DFT results

[PBEsol on HSE06 geometries] alpha-gallium(III) nitride, tantalum substituting for gallium, charge +1, spin 1/2, about Cs symmetry, nucleus: Ga with 4 N at 1.94 to 1.98 Å, 3.31 Å from the atom with the most spin (remark: the isotropic part lacks core polarization): isotropic ⁶⁹Ga hyperfine coupling a = 98.8 MHz, axial ⁶⁹Ga hyperfine coupling b (A∥ = a + 2b) = 3.98 MHz